r2SCAN+rVV10 run on rhombohedral BiCuBr (R-3m) finished: effective mass of electrons = 0.06 m_0